Computed values

## Zr4Ni3Pd (Pmm2)
r2SCAN results
colour parameter L*: 78
a* (CIELAB colour): -1
CIE 1976 b* coordinate: 3
colour coordinate C* (CIELAB): 3

## Zr3Rh2PdZnAl2 (Amm2, No. 38)
r2SCAN results
colour parameter L*: 81
a* (CIELAB colour): -3
CIE 1976 b* coordinate: 4
colour coordinate C* (CIELAB): 5

## Y2Ir5B2 (R-3m, No. 166)
r2SCAN results
colour parameter L*: 81
a* (CIELAB colour): -1
CIE 1976 b* coordinate: 4
colour coordinate C* (CIELAB): 4

## ZrPtGa5 (P4/mmm)
r2SCAN results
colour parameter L*: 80
a* (CIELAB colour): 4
CIE 1976 b* coordinate: 1
colour coordinate C* (CIELAB): 4

## Ni3PdTe8 (C2/m, No. 12)
r2SCAN+rVV10 results
colour parameter L*: 80
a* (CIELAB colour): -2
CIE 1976 b* coordinate: 5
colour coordinate C* (CIELAB): 5

## Mg5Ir3 (Cmmm, No. 65)
r2SCAN results
colour parameter L*: 84
a* (CIELAB colour): 0.00
CIE 1976 b* coordinate: 5
colour coordinate C* (CIELAB): 5

## CaCoRhB2 (I-4m2, No. 119)
r2SCAN results
colour parameter L*: 70
a* (CIELAB colour): 2
CIE 1976 b* coordinate: 10
colour coordinate C* (CIELAB): 10

## Ag2Zn3Al3 (C2/m, No. 12)
r2SCAN results
colour parameter L*: 89
a* (CIELAB colour): 1
CIE 1976 b* coordinate: -3
colour coordinate C* (CIELAB): 3

## ZnGaAl (I4mm)
r2SCAN results
colour parameter L*: 95
a* (CIELAB colour): -1
CIE 1976 b* coordinate: -1
colour coordinate C* (CIELAB): 2

## TaNb (Fd-3m, No. 227)
r2SCAN results
colour parameter L*: 73
a* (CIELAB colour): 2
CIE 1976 b* coordinate: -5
colour coordinate C* (CIELAB): 5

## ZrPdGa2 (P4/mmm, No. 123)
r2SCAN results
colour parameter L*: 74
a* (CIELAB colour): 4
CIE 1976 b* coordinate: 2
colour coordinate C* (CIELAB): 5

## RhZn3 (I4/mmm)
r2SCAN results
colour parameter L*: 76
a* (CIELAB colour): -1
CIE 1976 b* coordinate: 11
colour coordinate C* (CIELAB): 11

## La3Ga2Si4 (C2/m, No. 12)
r2SCAN results
colour parameter L*: 76
a* (CIELAB colour): 1
CIE 1976 b* coordinate: 8
colour coordinate C* (CIELAB): 8

## Nb2Ni2Zn (P4/mbm)
r2SCAN results
colour parameter L*: 81
a* (CIELAB colour): 2
CIE 1976 b* coordinate: -1
colour coordinate C* (CIELAB): 2

## Y2Pd3AgAl4 (P-4m2, No. 115)
r2SCAN results
colour parameter L*: 82
a* (CIELAB colour): 2
CIE 1976 b* coordinate: 14
colour coordinate C* (CIELAB): 14

## CrSiSe2F (P4/mmm, No. 123)
r2SCAN results
colour parameter L*: 62
a* (CIELAB colour): 11
CIE 1976 b* coordinate: 10
colour coordinate C* (CIELAB): 15